Crystal & Space group & System & Theory & Remark & Result \\
\hline
MoCl5 adsorbed on hydroxylated monoclinic HfO2(001), with 7.6 bridging OH per nm² & - & coverage 0.95 per nm², intact & RPBE-D3//r2SCAN+rVV10 & not checked against measurements; at best metastable, as a reacted form is lower in r2SCAN+rVV10 & adsorption energy, negative when adsorption is favourable -1.48 eV \\
Ge(111), each top Ge atom capped by one Cl, after adsorption of 3.2 Cl nm⁻² & - & removal of one surface atom as GeCl2(g), surface area of 1.25 nm² per cell & RPBE//r2SCAN+rVV10 & not checked against measurements; a rebuilt layer, which a real surface needn't reach; an upper bound & minimum removal energy over the sites sampled, any ligands coming from the surface 0.12 eV \\
substitutional P on the Si site with added H near the Si$_{2}$N$_{2}$O/Si(001) interface & - & Si side of interface 1, d = 3.5 Å & HSE06 & one site in one model & net magnetic moment (spin only) in charge state +1 1 Bohr magnetons; highest Hirshfeld atomic spin density, on Si, q = +1 0.39 Bohr magnetons \\
tetragonal SrTiO$_{3}$(001) with SrO termination, initially bare, after uptake of 5.0 HBr/nm² & - & surface area of 1.21 nm² per cell & rev-vdW-DF2//r2SCAN+rVV10 & a rebuilt layer, which a real surface needn't reach & surface-modification-induced change in vacuum level relative to the electrostatic potential at the slab center 2.73 eV \\
C-type Y$_{2}$O$_{3}$ & - & Y-site Si next to Y-site Ca, most stable configuration of each charge state & HSE06 & the pair may not be bound; its two charges lie on unlike sites or axes; not checked against measurements & (0/2−) defect level above the top of the valence band 5.01 eV; pressure coefficient of ε(0/-2) − E$_{V}$ 43 meV/GPa; ∂(E$_{CBM}$ − ε(0/-2))/∂P -14 meV/GPa \\
reaction Ru(C6H6)(chd)* + O* → Ru(cyclo[CH2CHCHCHCHCH])(C6H6)* + OH* on Ru(10-15) precovered with 5.9 O per nm² & - & 1.69 nm² cell, chd: 1,3-cyclohexadiene & r2SCAN+rVV10//rev-vdW-DF2 & the same calculation in rev-vdW-DF2 missed its lab check on clean surfaces' barriers; the layer rearranges into a higher form than its reference, and a lower one may exist; an adsorbate's ring lies on the surface, and has nearly left its metal; the barrier may be far too high, as the path may not begin at the reactant's lowest pose; the search may have missed a lower arrangement of the layer & E$_{a}$ relative to separately adsorbed reactants 1.77 eV \\
ZrSiO4 & I41/amd & Li on Si's site & r²SCAN & this charge state isn't settled & net atomic charge of Li from Bader analysis, defect charge state +3 0.89 e; net atomic charge of Li from Bader analysis, defect charge state +2 0.88 e; net atomic charge of Li from Bader analysis, defect charge state +1 0.88 e; net atomic charge of Li from Bader analysis, defect charge state 0 0.88 e; net atomic charge of Li from Bader analysis, defect charge state -3 0.88 e \\
Rh(MeCp)(chd) adsorbed on Rh(100) & - & chd: 1,3-cyclohexadiene & rev-vdW-DF2 & this method missed its lab check; an adsorbed state has a lower form, perhaps behind a barrier & surface binding energy of the adsorbate, E$_{b}$ (negative if bound) -1.75 eV; formation energy w.r.t. Rh(s) + CH$_{4}$(g) + H$_{2}$(g) 11.33 eV \\
hexagonal Ti & P6$_{3}$/mmc, No. 194 & He–vacancy complex, He coordinated by 3 Ti, vacancy formation energy included, referenced to He gas & r²SCAN & not checked against measurements & E$_{sol}$ (no ZPE) 3.91 eV; E$_{sol}$ (with ZPE) 3.97 eV \\
In-Ga-O in the amorphous phase (In:Ga at. ratio 1:1) & - & 13 O atoms (those within 4 Å of the defect) at an O vacancy (charge 0; the missing O was bonded to 1 In and 2 Ga; nearest metals Ga at 1.5 Å, In at 1.6 Å, Ga at 2.6 Å, Ga at 3.3 Å and In at 3.4 Å) & r²SCAN & not checked against measurements; a learned potential made the glass & mean initial-state O 1s core-level shift (CLS) in binding energy vs. the same atoms without the defect -0.03 eV \\
(Ca, Hf) co-doped layered hexagonal AlN with 8.33% Ca and 8.33% Hf on the cation sites, layers held flat & - & epitaxially strained to the (0001) plane of the wurtzite phase at -1% biaxial strain, single Al$_{40}$Ca$_{4}$Hf$_{4}$N$_{48}$ SQS & r²SCAN & not checked against measurements & film energy relative to the wurtzite-type film 440.1 meV per formula unit \\
2H-WSe$_{2}$ & - & interstitial Mo & r2SCAN+rVV10 with HSE06 band edges & a lower state may be missing; less sure for a partly filled d or f shell & (0/−) defect level above the top of the valence band 1.28 eV; (0/−) defect level below the bottom of the conduction band 0.22 eV \\
α-quartz SiO$_{2}$(0001) with a bare, siloxane-reconstructed surface & - & etch step (*O)3SiF + H2O(g) → (*O)2SiF(OH) + *OH (H2O breaking the Si-O back bond; once the site has reacted with 1 HF), simulation cell of 1.44 nm² & transition-state theory on rev-vdW-DF2//r2SCAN+rVV10 & r2SCAN+rVV10 missed its lab check on barriers & log₁₀ of the barrier-crossing rate (s⁻¹ per free site) from the gas phase at 25 °C and 1 Torr -13.3; log₁₀ of the barrier-crossing rate (s⁻¹ per free site) from the gas phase at 250 °C and 1 Torr -6.7; log₁₀ of the barrier-crossing rate (s⁻¹ per free site) from the gas phase at 600 °C and 1 Torr -3.1; log10 of the rate constant in s⁻¹ for reaction from the adsorbed state at 25 °C -7.4; log10 of the rate constant in s⁻¹ for reaction from the adsorbed state at 250 °C 0.5 \\
non-crystalline In–Ga–Zn oxide with [In]:[Ga]:[Zn] = 2:1:3 & - & In atom (bonded to 5 O and 1 H; to 5 O without the defect; 2.20 Å from the defect) at an O vacancy with one H 3.6 Å away (charge -1; as H on metal; the missing O was bonded to 1 In, 2 Ga and 1 Zn; the metals nearest to the vacant site are Ga at 1.3 Å, In at 1.7 Å, Zn at 2.7 Å, Ga at 3.1 Å and Zn at 3.3 Å) & r²SCAN & such values missed their lab check, which had only other elements; a learned potential made the glass; metals trap two of the electrons, and in HSE06 such forms are almost never as stable as charge +1 & quadrupole coupling constant C_Q of ¹¹⁵In 166 MHz; electric-field-gradient (EFG) asymmetry η 0.12 \\
adsorbate-free GaN(10$\bar{1}$0) & - & band of the antisymmetric Ga-N stretch of N bonded to three Ga and Hf (mixed with the symmetric Hf-N stretch of N bonded to three Ga and Hf; the highest in wavenumber of 3 such; one mode per cell) at the reacting site after the step HfCl4 → HfCl3* + Cl*, in-plane cell area of 1.0 nm² & r2SCAN+rVV10 & the product may have lower forms & harmonic frequency ω 711 cm^-1 \\
hexagonal N1 Ta1 & P$\bar{6}$2m, No. 189 & additional atom of platinum, occupying a N site after displacing its N atom & r²SCAN & - & Pt Bader charge -1.21 e; Pt magnetic moment 0 Bohr magnetons; relaxation volume ΔV$_{rel}$ 22.0 Å3; minimum Pt-N distance 2.15 Å; minimum Pt-Ta distance 2.35 Å \\